At the r2SCAN+rVV10 level, a NbAs(001) (I41md)/W2C(111) (Pbcn) stack (remark: the work of separation and contact potential missed their lab checks) shows a work of separation of 3.04 J/m² and a contact potential of 0.06 eV.
According to r2SCAN+rVV10, a TaP(001) (I41md)/AuSn(10-11) (P63/mmc) stack (remark: the work of separation and contact potential missed their lab checks) has a work of separation of 1.62 J/m² and a contact potential of 0.03 eV.
According to r2SCAN+rVV10, I-42d SiO2(110) on C2/c Ta2O5(111) has a work of separation of 1.04 J/m² and an interface dipole of 0.46 eV.
According to r2SCAN+rVV10, a Bi4Ge3O12(110) (I-43d)/CdS(110) (F-43m) stack has a work of separation of 0.51 J/m² and an interface dipole of -0.12 eV.
At the r2SCAN+rVV10 level, Pm-3m LaPd3(100) on C2/m AlNbO4(001) (remark: this method failed a lab check: work of separation) shows a work of separation of 0.95 J/m².
According to r2SCAN+rVV10, the Mo(110)–orthorhombic perovskite-structured LaScO3(010) interface (remark: this method failed a lab check: a work of adhesion's change between two substrates) has a work of separation of 1.36 J/m², a work of adhesion (at most twice the metal's surface energy) of 1.36 J/m² and a contact angle of 127 degrees.
According to r2SCAN+rVV10, Ccce AuSn4(001) on Fd-3m Si(111) (remark: this method failed a lab check: work of separation) has a work of separation of 1.80 J/m².
At the r2SCAN+rVV10 level, a LiGa(100) (Fd-3m)/SiC2N4(100) (Pn-3m) stack (remark: this method failed a lab check: work of separation) shows a work of separation of 0.71 J/m².